Calculations on Bi2Sb2Se3Te2S (Cm) with PBE+D3(BJ) yield a cell volume per atom of 29 Å³ per atom. Calculations on Mo4S2AsTe5 (Cm, no. 8) (middle dopant–dopant configuration) with r²SCAN+rVV10 (remark: doubtful: the moment doesn't fit the electron count, so bands are partly filled on this k-mesh) yield a M_tot per cell of 0.997 Bohr magnetons and a maximum spin magnetic moment on a single atom of 0.163 Bohr magnetons.